1. C4H6MnO6 (P212121, #19), (001) facet, H (out of H3O2) termination above H2O2 (out of H3O2) and MnO, from the bulk band edges: HSE06 conduction band minimum below the vacuum level 0.9 eV
2. C8H2Cu2O6 (R-3), (11-20) surface, ending in Cu over O, from the bulk band edges: HSE06 conduction band minimum below the vacuum level 3.7 eV
3. Mo3 S8 W1 (P-6m2, #187), (0001) facet, S termination above Mo, S, S, Mo, S, S and Mo, from the bulk band edges: r2SCAN+rVV10 conduction band minimum below the vacuum level 4.4 eV
4. Al1 In1 N2 (Pmc21, #26), (100) facet, InN termination above AlN, from the bulk band edges: r²SCAN conduction band minimum below the vacuum level 3.4 eV
5. Cd4Te3Se (R3m), (11-20) surface, ending in Cd4Te3Se over Cd4Te3Se, from the bulk band edges: r2SCAN+rVV10 conduction band minimum below the vacuum level 4.7 eV
6. Ag3 Cu1 In4 Te8 (P-4, #81), (101) facet, 2 Te termination above 2 In, from the bulk band edges: HSE06 conduction band minimum below the vacuum level 4.4 eV
7. Ag1 Cu1 Ga2 Se4 (I-4, #82), (110) facet, AgGaSe2 termination above Se, from the bulk band edges: r²SCAN conduction band minimum below the vacuum level 4.7 eV
8. Ba3 Ir1 La1 O6 (R-3c, #167), (10-11) facet, a half layer of Ir termination above O, from the bulk band edges: r²SCAN conduction band minimum below the vacuum level 1.4 eV
9. Al1 Cu2 In1 S1 Se3 (P1, #1), (01-1) facet, Se termination above In, from the bulk band edges: r²SCAN conduction band minimum below the vacuum level 4.5 eV
10. Al1 Ca3 P3 (Pnma, #62), (100) facet, P termination above Ca, from the bulk band edges: r²SCAN conduction band minimum below the vacuum level 2.3 eV
11. C14H8N2O6U (P-1, #2), (101) facet, a half layer of O2H2 termination above 2 H, from the bulk band edges: r2SCAN+rVV10 conduction band minimum below the vacuum level 4.2 eV
12. Pt1 S1 Sn1 (Pca21, #29), (010) facet, S termination above Pt, from the bulk band edges: r²SCAN conduction band minimum below the vacuum level 5.1 eV